SiHCl3* → SiHCl2* + Cl* on CoSi(100) (Co/Si-terminated) with 1.3 nm⁻² of preadsorbed N,N'-diisopropylacetamidinate, 1.56 nm² cell, iPr-amd: N,N'-diisopropylacetamidinate
functional: harmonic transition-state theory on RPBE//rev-vdW-DF2
remark: any barrier to entering the layer is left out; the saddle is mainly another motion than the bond's breaking
log10 of the reactive sticking coefficient at 300 °C, neglecting site blocking by the layer: -15.2

the reaction Cu(P(CH3)3)(acac)* → Cu(CH3C(O)CHC(CH2)O)(P(CH3)3)* + H* on Al-terminated θ-CuAl2(001) precovered with 1.6 acac per nm², 1.83 nm² cell, acac: acetylacetonate
functional: harmonic transition-state theory on r2SCAN+rVV10//rev-vdW-DF2
remark: the same calculation in rev-vdW-DF2 missed its lab check on clean surfaces' barriers; the surface itself rearranges; any barrier to entering the layer is left out; may be too fast, as any rise to the separated fragments isn't counted
log10 of the reactive sticking coefficient at 300 °C, neglecting site blocking by the layer: 0.0

reaction Ni(iPr-amd)2* → Ni(iPr-amd)* + iPr-amd* on Al/Ni-terminated NiAl(110) precovered with 12.2 Al per nm², 1.64 nm² cell, iPr-amd: N,N'-diisopropylacetamidinate
functional: harmonic transition-state theory on RPBE//rev-vdW-DF2
remark: the saddle has no imaginary mode on a rigid slab; the surface itself rearranges; may be too fast, as any rise to the separated fragments isn't counted
base-10 logarithm of the reactive sticking coefficient at 300 °C: -6.6

the reaction AlH(CH3)2* → Al(CH3)2* + H* on Al-terminated γ-TiAl(110) precovered with 17.5 F per nm², 1.37 nm² cell
functional: harmonic transition-state theory on rev-vdW-DF2
remark: this method missed its lab check on clean surfaces' barriers; the layer has a lower arrangement that the search missed; the barrier may be too high, as the path starts above the reactants' lowest state; the surface itself rearranges; the layer rearranges into a higher form than its reference, and a lower one may exist; the search may have missed a lower arrangement of the layer; may include a further rebuilding of the surface; any barrier to entering the layer is left out
log10 of the reactive sticking coefficient at 300 °C, neglecting site blocking by the layer: -4.6

reaction HI* → H* + I* on Ru(0001) precovered with 1.3 PhEt per nm², 1.59 nm² cell, PhEt: ethylbenzene
functional: harmonic transition-state theory on optB88-vdW//rev-vdW-DF2
remark: the same calculation in rev-vdW-DF2 missed its lab check on clean surfaces' barriers; any barrier to entering the layer is left out
log10 of the reactive sticking coefficient at 300 °C, neglecting site blocking by the layer: 0.0

Ti(CH3CH(CH3)O)4(ads) → Ti(CH3CH(CH3)O)3(ads) + CH3CH(CH3)O(ads) on C54-TiSi2(111) (Si termination) precovered with 7.7 Cl atoms per nm², periodic surface cell of 1.82 square nanometres
functional: harmonic transition-state theory on rev-vdW-DF2
remark: this method missed its lab check on clean surfaces' barriers; the surface itself rearranges; the layer rearranges into a higher form than its reference, and a lower one may exist; may include a further rebuilding of the surface; any barrier to entering the layer is left out; may be too fast, as any rise to the separated fragments isn't counted
log10 of the reactive sticking coefficient at 300 °C, neglecting site blocking by the layer: -12.5

the reaction CH3OH* → CH3O* + H* on Mo(110) precovered with 7.1 CO per nm², 1.12 nm² cell
functional: harmonic transition-state theory on RPBE//rev-vdW-DF2
remark: the barrier may be too high, as the path starts above the reactants' lowest state; any barrier to entering the layer is left out
log10 of the reactive sticking coefficient at 300 °C, neglecting site blocking by the layer: -4.3

reaction chd* → cyclo[CH2CHCHCHCHCH]* + H* on Rh(111) precovered with 11.9 H per nm², 1.01 nm² cell, chd: 1,3-cyclohexadiene
functional: harmonic transition-state theory on rev-vdW-DF2
remark: this method missed its lab check on clean surfaces' barriers; any barrier to entering the layer is left out; may be too fast, as any rise to the separated fragments isn't counted
log10 of the reactive sticking coefficient at 300 °C, neglecting site blocking by the layer: 0.0

reaction Co(CO)3(NO)* → Co(CO)2(NO)* + CO* on Si-terminated CoSi2(111) precovered with 2.7 N(CH3)2 per nm², periodic surface cell of 1.12 square nanometres
functional: harmonic transition-state theory on rev-vdW-DF2
remark: this method missed its lab check on clean surfaces' barriers; any barrier to entering the layer is left out; DFT didn't follow the whole path; may be too fast, as any rise to the separated fragments isn't counted
log10 of the reactive sticking coefficient at 300 °C, neglecting site blocking by the layer: -5.6

reaction SiH3N(CH3)2* → N(CH3)2* + SiH3* on Ru/Si-terminated CsCl-type RuSi(110) precovered with 4.1 N(CH3)2 per nm², periodic surface cell of 0.97 square nanometres
functional: harmonic transition-state theory on r2SCAN+rVV10//rev-vdW-DF2
remark: the same calculation in rev-vdW-DF2 missed its lab check on clean surfaces' barriers; the saddle has no imaginary mode on a rigid slab; the surface itself rearranges; the layer rearranges into a higher form than its reference, and a lower one may exist; may be too fast, as any rise to the separated fragments isn't counted; further bonds break past the saddle
log10 of the reactive sticking coefficient at 300 °C, neglecting site blocking by the layer: -12.8

Ir(CH2CHCH2)(CO)3(a) → Ir(CH2CHCH)(CO)3(a) + H(a) on the Ir(211) surface with a preadsorbed oxygen density of 7.7 atoms/nm², periodic surface cell of 1.82 square nanometres
functional: harmonic transition-state theory on RPBE//rev-vdW-DF2
remark: a lower path, on which other bonds change too, may exist; the path may rise further; only an estimate, as no saddle converged; may be too fast, as any rise to the separated fragments isn't counted
log10 of the reactive sticking coefficient at 300 °C, neglecting site blocking by the layer: -21.8

Si2H6* → SiH3SiH2* + H* on Mo3Si(110), Si-terminated, 3.7 N(CH3)2 nm⁻² precoverage, periodic surface cell of 1.35 square nanometres
functional: harmonic transition-state theory on optB88-vdW//rev-vdW-DF2
remark: the same calculation in rev-vdW-DF2 missed its lab check on clean surfaces' barriers; the saddle has no imaginary mode on a rigid slab; the layer rearranges into a higher form than its reference, and a lower one may exist; the search may have missed a lower arrangement of the layer
log10 of the reactive sticking coefficient at 300 °C, neglecting site blocking by the layer: 0.0

the reaction TaF5* → TaF4* + F* on Al-terminated Al3Ta(110) precovered with 17.9 Ta per nm², 1.4 nm² cell
functional: harmonic transition-state theory on rev-vdW-DF2
remark: this method missed its lab check on clean surfaces' barriers; may be too fast, as any rise to the separated fragments isn't counted
base-10 logarithm of the reactive sticking coefficient at 300 °C: 0.0

decomposition of AlH(CH3)2* to Al(CH3)2* + H* over aluminum-terminated RuAl(100) with preadsorbed ruthenium (22.3 atoms/nm²), periodic surface cell of 1.07 square nanometres
functional: harmonic transition-state theory on RPBE//rev-vdW-DF2
remark: the layer has a lower arrangement that the search missed; the program warned about an electronic state; the layer is metastable
base-10 logarithm of the reactive sticking coefficient at 300 °C: 0.0

the reaction Al(C2H5)3* → Al(C2H5)2* + C2H5* on Al/Co-terminated CoAl(110) precovered with 2.2 CH2CHCH2 per nm², 0.91 nm² cell
functional: harmonic transition-state theory on optB88-vdW//rev-vdW-DF2
remark: the same calculation in rev-vdW-DF2 missed its lab check on clean surfaces' barriers; no saddle, as the path falls straight to the products; may be too fast, as any rise to the separated fragments isn't counted
log10 of the reactive sticking coefficient at 300 °C, neglecting site blocking by the layer: -0.1

elementary step MoO2Br2* → MoO2Br* + Br* on tetragonal MoSi2(112) (Si termination) with N(CH3)2 pre-adsorbed at 4.0 per nm², periodic surface cell of 1.24 square nanometres
functional: harmonic transition-state theory on optB88-vdW//rev-vdW-DF2
remark: the same calculation in rev-vdW-DF2 missed its lab check on clean surfaces' barriers; the saddle has no imaginary mode on a rigid slab; the surface itself rearranges; any barrier to entering the layer is left out; may be too fast, as any rise to the separated fragments isn't counted
log10 of the reactive sticking coefficient at 300 °C, neglecting site blocking by the layer: 0.0

SiH4* → SiH3* + H* step on a NiSi(111) slab with Ni/Si termination and 1.9 Me-amd per nm² already adsorbed, 1.54 nm² cell, Me-amd: N,N'-dimethylacetamidinate
functional: harmonic transition-state theory on rev-vdW-DF2
remark: this method missed its lab check on clean surfaces' barriers; the search may have missed a lower arrangement of the layer
log10 of the reactive sticking coefficient at 300 °C, neglecting site blocking by the layer: -3.4

SiCl4* → SiCl3* + Cl* on the Ni-terminated (100) surface of δ-Ni2Si (b < a < c setting) with 2.9 PF3/nm² preadsorbed, periodic surface cell of 1.05 square nanometres
functional: harmonic transition-state theory on optB88-vdW//rev-vdW-DF2
remark: the same calculation in rev-vdW-DF2 missed its lab check on clean surfaces' barriers; the layer rearranges into a higher form than its reference, and a lower one may exist; any barrier to entering the layer is left out; the saddle is mainly another motion than the bond's breaking
log10 of the reactive sticking coefficient at 300 °C, neglecting site blocking by the layer: -1.4

decomposition of AlCl3* to AlCl2* + Cl* on the Al/Ir termination of IrAl(110) in the presence of preadsorbed aluminum (3.9 atoms/nm²), periodic surface cell of 1.02 square nanometres
functional: harmonic transition-state theory on r2SCAN+rVV10//rev-vdW-DF2
remark: the same calculation in rev-vdW-DF2 missed its lab check on clean surfaces' barriers; may be too fast, as any rise to the separated fragments isn't counted
base-10 logarithm of the reactive sticking coefficient at 300 °C: 0.0

WCl5* → WCl4* + Cl* on W-precovered, Si-terminated tetragonal WSi2(112) (18.5 W/nm²), periodic surface cell of 1.24 square nanometres
functional: harmonic transition-state theory on r2SCAN+rVV10//rev-vdW-DF2
remark: the same calculation in rev-vdW-DF2 missed its lab check on clean surfaces' barriers; the layer is metastable; the saddle is mainly another motion than the bond's breaking; may be too fast, as any rise to the separated fragments isn't counted; further bonds break past the saddle
base-10 logarithm of the reactive sticking coefficient at 300 °C: 0.0

decomposition of SiH3Cl* to SiH3* + Cl* over silicon-terminated TaSi2(10-12) with preadsorbed iodine (6.5 atoms/nm²), periodic surface cell of 1.53 square nanometres
functional: harmonic transition-state theory on rev-vdW-DF2
remark: this method missed its lab check on clean surfaces' barriers; the barrier may be far too high, as the path may not begin at the reactant's lowest pose; the surface itself rearranges; the search may have missed a lower arrangement of the layer
log10 of the reactive sticking coefficient at 300 °C, neglecting site blocking by the layer: -17.5

reaction Sc(Me-amd)Cp2* → Sc(CH3NC(CH3)NCH2)Cp2* + H* on Al/Sc-terminated Al3Sc(111) precovered with 3.4 C2H5 per nm², 2.03 nm² cell, Me-amd: N,N'-dimethylacetamidinate
functional: harmonic transition-state theory on RPBE//rev-vdW-DF2
remark: may be too fast, as any rise to the separated fragments isn't counted
log10 of the reactive sticking coefficient at 300 °C, neglecting site blocking by the layer: -25.5